{"compound": "A15 SnNb3", "system": "uniaxially strained by +2% along [111]", "method": "r2SCAN", "mean density of states in a window of roughly ±0.2 eV centred on E_F [states/eV per atom]": 1.307, "strain energy per atom [meV atom⁻¹]": 1.641, "longitudinal stress in uniaxial tension (+) or compression (−) [GPa]": 1.215}
{"compound": "Mo2TiCN2", "space_group": "No. 107", "method": "LDA (VWN)", "mean density of states in a window of roughly ±0.2 eV centred on E_F [states/eV per atom]": 0.389}
{"compound": "La3Sb2Te", "space_group": "No. 164", "method": "r2SCAN", "mean density of states in a window of roughly ±0.2 eV centred on E_F [states/eV per atom]": 0.368, "polycrystalline shear modulus in the Voigt-Reuss-Hill approximation [GPa]": 31.47, "modulus of elasticity (Hill average) [GPa]": 79.43, "C11 [GPa]": 96.26, "C12 [GPa]": 29.52, "C13 [GPa]": 42.16}
{"compound": "SnPdSb", "space_group": "No. 216", "system": "using the NiSnSb cell parameters", "method": "sX-LDA", "mean density of states in a window of roughly ±0.2 eV centred on E_F [states/eV per atom]": 0.496, "average Fermi velocity [10⁵ m/s]": 8.499}
{"compound": "Sc3TaN4", "space_group": "Cmmm", "method": "PBEsol", "mean density of states in a window of roughly ±0.2 eV centred on E_F [states/eV per atom]": 0.224, "polycrystalline shear modulus in the Voigt-Reuss-Hill approximation [GPa]": 186.4, "modulus of elasticity (Hill average) [GPa]": 447.6, "Voigt-Reuss-Hill Poisson ratio ν_VRH": 0.201, "polycrystalline P-wave velocity [km/s]": 8.347, "transverse sound velocity v_t of the polycrystalline aggregate [km/s]": 5.108}
{"compound": "PtCa4", "space_group": "No. 221", "system": "using the Ca4Ni cell parameters", "method": "r2SCAN", "mean density of states in a window of roughly ±0.2 eV centred on E_F [states/eV per atom]": 0.627}
{"compound": "InGaSb2", "space_group": "R3m", "method": "LDA", "mean density of states in a window of roughly ±0.2 eV centred on E_F [states/eV per atom]": 0.042}
{"compound": "AlInHf2", "space_group": "No. 119", "method": "r2SCAN", "mean density of states in a window of roughly ±0.2 eV centred on E_F [states/eV per atom]": 0.363, "average Fermi velocity [10⁵ m/s]": 3.914, "orientationally averaged unscreened plasma frequency [eV]": 2.826, "ab-plane unscreened plasma frequency [eV]": 2.602, "intraband plasma energy for polarisation parallel to the c axis [eV]": 3.228, "orientation-averaged ρλ product [10⁻¹⁶ Ω m²]": 30.49}
{"compound": "Cu2Ag", "space_group": "No. 140", "method": "PBEsol", "mean density of states in a window of roughly ±0.2 eV centred on E_F [states/eV per atom]": 0.300, "orientationally averaged unscreened plasma frequency [eV]": 7.622, "ab-plane unscreened plasma frequency [eV]": 8.022, "intraband plasma energy for polarisation parallel to the c axis [eV]": 6.750, "orientation-averaged ρλ product [10⁻¹⁶ Ω m²]": 8.931, "in-plane ρλ product [10⁻¹⁶ Ω m²]": 8.165}
{"compound": "Pb2Fe", "space_group": "No. 136", "method": "HLE17", "remark": "not the ground state", "mean density of states in a window of roughly ±0.2 eV centred on E_F [states/eV per atom]": 0.512, "near-E_F spin polarization [%]": -26.26, "maximum local spin moment [μ_B]": 2.743}
{"compound": "hexagonal NbB2", "system": "sheared by +3.6% between the [11-20] and [0001] axes", "method": "WC", "mean density of states in a window of roughly ±0.2 eV centred on E_F [states/eV per atom]": 0.343, "average Fermi velocity [10⁵ m/s]": 8.099}
{"compound": "1T-SiTe2", "system": "uniaxially strained by +1% along [11-20]", "method": "r2SCAN", "remark": "doubtful", "mean density of states in a window of roughly ±0.2 eV centred on E_F [states/eV per atom]": 0.390}
{"compound": "delafossite CoPdO2", "space_group": "No. 166", "system": "(0001) plane strained biaxially by -1.2%", "method": "vdW-DF2", "mean density of states in a window of roughly ±0.2 eV centred on E_F [states/eV per atom]": 0.230, "average Fermi velocity [10⁵ m/s]": 3.873, "strain energy per atom [meV atom⁻¹]": 3.505, "mean in-plane stress σ_∥ (positive = tensile) [GPa]": -4.029}
{"compound": "NbHf2VC4", "space_group": "No. 47", "method": "HSE12s", "mean density of states in a window of roughly ±0.2 eV centred on E_F [states/eV per atom]": 0.289}
{"compound": "SrMg2InAl", "space_group": "I4mm", "method": "HSE06", "mean density of states in a window of roughly ±0.2 eV centred on E_F [states/eV per atom]": 0.489}
{"compound": "Zn2Cu2La", "space_group": "No. 139", "method": "BEEF-vdW", "mean density of states in a window of roughly ±0.2 eV centred on E_F [states/eV per atom]": 0.689, "polycrystalline shear modulus in the Voigt-Reuss-Hill approximation [GPa]": 13.34, "modulus of elasticity (Hill average) [GPa]": 37.56, "C11 [GPa]": 79.82, "C12 [GPa]": 58.79, "C13 [GPa]": 63.58}
{"compound": "Sc6O", "space_group": "No. 162", "method": "SCAN+rVV10", "mean density of states in a window of roughly ±0.2 eV centred on E_F [states/eV per atom]": 1.433}
{"compound": "W3Ta2Zr", "space_group": "No. 10", "system": "using the TiTa2W3 cell parameters", "method": "r2SCAN", "mean density of states in a window of roughly ±0.2 eV centred on E_F [states/eV per atom]": 0.921, "orientationally averaged unscreened plasma frequency [eV]": 6.792, "orientation-averaged ρλ product [10⁻¹⁶ Ω m²]": 6.631}
{"compound": "AlCu4Ti", "space_group": "No. 65", "method": "HSE06", "mean density of states in a window of roughly ±0.2 eV centred on E_F [states/eV per atom]": 0.225}
{"compound": "V4C2SSe", "space_group": "No. 187", "system": "using the Ti4C2SSe cell parameters", "method": "r2SCAN", "mean density of states in a window of roughly ±0.2 eV centred on E_F [states/eV per atom]": 0.730}
{"compound": "fluorite-type NiSi2", "method": "LDA", "mean density of states in a window of roughly ±0.2 eV centred on E_F [states/eV per atom]": 0.289, "average Fermi velocity [10⁵ m/s]": 6.633}
{"compound": "In2Cu2Ni2TiZr", "space_group": "No. 115", "method": "PBEsol", "mean density of states in a window of roughly ±0.2 eV centred on E_F [states/eV per atom]": 0.488, "polycrystalline shear modulus in the Voigt-Reuss-Hill approximation [GPa]": 56.00, "modulus of elasticity (Hill average) [GPa]": 149.3, "C11 [GPa]": 242.9, "C12 [GPa]": 74.72, "C13 [GPa]": 128.1}
{"compound": "LaZnSi", "space_group": "P4/nmm", "system": "on the lattice of LaZnAl", "method": "PBEsol", "mean density of states in a window of roughly ±0.2 eV centred on E_F [states/eV per atom]": 0.881, "orientationally averaged unscreened plasma frequency [eV]": 3.726, "ab-plane unscreened plasma frequency [eV]": 4.277, "intraband plasma energy for polarisation parallel to the c axis [eV]": 2.253, "orientation-averaged ρλ product [10⁻¹⁶ Ω m²]": 14.73, "in-plane ρλ product [10⁻¹⁶ Ω m²]": 12.01}
{"compound": "La2BaO2", "space_group": "No. 139", "system": "using the BaY2O2 cell parameters", "method": "HISS", "mean density of states in a window of roughly ±0.2 eV centred on E_F [states/eV per atom]": 0.617}
{"compound": "ScLaS2", "space_group": "No. 123", "method": "r2SCAN+rVV10", "mean density of states in a window of roughly ±0.2 eV centred on E_F [states/eV per atom]": 0.638, "average Fermi velocity [10⁵ m/s]": 5.734}
{"compound": "SnHfS2Te2", "space_group": "No. 156", "system": "uniaxially strained by +2% along [11-20]", "method": "LDA", "mean density of states in a window of roughly ±0.2 eV centred on E_F [states/eV per atom]": 0.234}
{"compound": "PbPt5", "space_group": "No. 65", "system": "using the Pt5Ga cell parameters", "method": "LDA", "mean density of states in a window of roughly ±0.2 eV centred on E_F [states/eV per atom]": 0.853}
{"compound": "AuMgBi", "space_group": "C2/m", "system": "on the lattice of AgMgBi", "method": "MS-PBEl", "mean density of states in a window of roughly ±0.2 eV centred on E_F [states/eV per atom]": 0.302}
{"compound": "MoTa", "space_group": "No. 74", "method": "r2SCAN", "mean density of states in a window of roughly ±0.2 eV centred on E_F [states/eV per atom]": 0.559, "average Fermi velocity [10⁵ m/s]": 6.321, "orientationally averaged unscreened plasma frequency [eV]": 6.600, "orientation-averaged ρλ product [10⁻¹⁶ Ω m²]": 8.647}
{"compound": "AuAg2MnS4", "space_group": "No. 121", "system": "biaxially strained by +1% in the (001) plane, cell otherwise fixed", "method": "LDA", "mean density of states in a window of roughly ±0.2 eV centred on E_F [states/eV per atom]": 0.479, "near-E_F spin polarization [%]": 63.03, "maximum local spin moment [μ_B]": 2.322}
{"compound": "Zr2SSe2Te", "space_group": "P3m1", "system": "on the lattice of Ge2SSe2Te", "method": "rev-vdW-DF2", "mean density of states in a window of roughly ±0.2 eV centred on E_F [states/eV per atom]": 0.308}
{"compound": "ZrGe2", "space_group": "No. 70", "system": "using the TaGe2 cell parameters", "method": "MGGAC", "mean density of states in a window of roughly ±0.2 eV centred on E_F [states/eV per atom]": 0.279}